formula, symmetry, system, measured, method, remark, B_0 [GPa]
Ba2Ru4As3P, Amm2, -, -, PBEsol, -, 89
MgScIr4, F-43m, -, -, MACE-MPA-0 (machine-learned potential), -, 201
Nb3V5Ag, Imm2, -, -, PET-OMat-S (machine-learned potential), -, 162
PuSi3, Pm-3m, -, -, HISS, not the ground state; doubtful, 101
CsCl-type ZrRh, -, -, -, vdW-DF-cx, -, 185
ZrPdPb, F-43m, on the lattice of TiPdPb, -, r2SCAN, -, 171
TiNbW2Al12, Pmmm, -, -, PET-OMAD-S (machine-learned potential), -, 127
Ru8Cu, I4/mmm, -, -, r2SCAN, -, 300
Ti4Ge2SnPb, P2/m, -, -, PBEsol, -, 99
C14H4Se12, P21, -, -, PET-OMat-S+D3(BJ) (machine-learned potential), -, 14
germanium telluride (GeTe), P63/mmc, -, GeTe (R3m): bulk modulus 49.9 GPa, r2SCAN, -, 49
Sc6PtS2, P-62m, -, -, PET-OMAD-S (machine-learned potential), -, 84
TaPd8, I4/mmm, -, -, PET-OMat-S (machine-learned potential), -, 174
K2Ag2TiS4, P1, -, -, MACE-MPA-0 (machine-learned potential), -, 14
TiFePt2, I4/mmm, -, -, r2SCAN, -, 219
tantalum arsenide (TaAs), Cmcm, -, -, r2SCAN, -, 182
RhSn2, Fm-3m, -, -, HSE12s, -, 119
CdMg3Te4, Pmm2, -, -, PBEsol, -, 38
Ni5GaSi, P4/mmm, -, -, SevenNet-l3i5 (machine-learned potential), -, 171
Lu2SiSe, R-3m, -, -, PBEsol, -, 75
CaZnBiSb, I4/mmm, at the lattice parameters of SrZnBiSb, -, r2SCAN, -, 30
B2 NiTi, Pm-3m, -, bulk modulus 140 GPa (B2), PBEsol, -, 179
VFeCoAg, Pmmm, -, -, PET-OMat-S (machine-learned potential), -, 138
Ni2Ag2Sn3, Amm2, -, -, r2SCAN, -, 80